crystal & space group & case & theory & remark & result \\
\hline
(001)-oriented tetragonal lithium aluminate surface & P4_12_12 & t_film = 11.0 Å & RPBE & - & calculated band gap 4.02 eV \\
(11-20)-oriented lithium niobate-type zinc metagermanate surface & - & t_film = 5.0 Å & PBEsol+D3 & doubtful: it includes the strain energy of another functional's geometry & surface energy γ 1.57 J/m^2 \\
Pd4GeSi3 & Pm & - & GGA-PBEsol & - & mean interatomic distance between palladium and its 10 nearest neighbouring atoms 2.668 angstrom \\
monoclinic ordered Zn0.6Cd0.4S0.8Se0.2 & Cm & - & GGA-PBEsol & - & mh* (harmonic average over directions) 0.305 m0; energy of mixing ΔE_mix (reference states: Cd5S4Se and Zn5S4Se, both in space group Imm2) 9.618 meV per atom \\